DFT results

| formula | symmetry | case | theory | remark | result |
|---|---|---|---|---|---|
| W | Im3̄m, no. 229 | substitutional Fe dopant | DFT (PBEsol) | - | Fe defect site moment along the supercell's total magnetic moment 2.19 μ_B |
| N on O's site in amorphous In-Zn oxide (In:Zn = 2:1) | - | at an O site originally bonded to In at 2.05 Å, In at 2.10 Å, In at 2.20 Å, In at 2.34 Å, Fermi level at the conduction band minimum, against ½N2 and ½O2 | hybrid DFT (HSE06) | a learned potential made the glass; not checked against measurements, and a related check on crystals missed; a single hole may be bound too weakly; one site in one model | defect formation energy, q = 0 5.16 eV |